DFT results

Ta2CN (space group P4/mmm, no. 123), (100) surface, half a layer of TaC termination above TaN / r²SCAN / WF 3.89 eV
Gd2Si2O7 (space group P-1), (01-1) surface, ending in O over O and GdO, from the bulk band edges / r²SCAN / E_vac − E_CBM 2.19 eV
PdB2O4 (space group I-42d), interstitial H / r2SCAN with HSE06 band edges / trap level Et − Ev (1+/0) 2.00 eV / trap depth Ec − Et (1+/0) 0.92 eV
Na2CrO4·4H2O (space group P21/c, no. 14), (001) surface, H termination above half a layer of Na and O / r²SCAN / tensile surface stress τ averaged over in-plane directions 0.2 N/m
ScHfCoIr (space group F-43m), (110) surface, ending in ScHfCoIr over ScHfCoIr / r²SCAN / tensile surface stress τ averaged over in-plane directions 2.6 N/m
Cu0.492Pt0.508 (space group Fm-3m, no. 225), randomly substituted solid solution / r²SCAN / formation energy from the elements -0.12 eV per atom
In2S3 (space group R-3c), neutral S vacancy, S-rich / r²SCAN / ΔM_tot 0.0 μ_B
PtCuSn2 (space group P-3m1, no. 164), (10-10) surface, Sn termination above PtCu / r²SCAN / surface energy γ 0.96 J m-2
r-BS (space group R-3m), P on S's site / r2SCAN+rVV10 with HSE06 band edges / zero-phonon line energy E_ZPL for capture of an electron by the defect with charge 0 2.04 eV / relaxation energy for electron capture in charge state 0 0.21 eV / mean phonon energy ħω for electron capture at q = 0 77 meV / lower bound on the Huang–Rhys factor S for electron capture in charge state 0 2.7 / classical energy barrier to non-radiative electron capture by the defect in charge state 0 4.03 eV / photoluminescence peak energy for radiative recombination of a conduction-band electron with the defect in charge state 0 1.84 eV
MoNBr3 (space group P-1, no. 2) / r2SCAN+rVV10 / geometric thickness of one layer (without vdW radii) 6.33 Å / repeat distance per layer in the bulk 7.18 Å / d_min (interlayer, atom to atom) 3.48 Å
uranium dodecaboride (space group Fm-3m, no. 225), (100) surface, UB4 termination above 4 B / r²SCAN / WF 3.78 eV; vs lab value: UB12 (Fm-3m): work function 2.96 eV (298 K)
Lu2Ti1.8Sn0.2O7 (space group Fd-3m, no. 227), randomly substituted solid solution / r²SCAN (remark: The cell didn't keep the structure that is given, since the atoms of one kind of site moved 0.20 Å together, so its values are those of a distorted form) / V/N 11.6 A^3/atom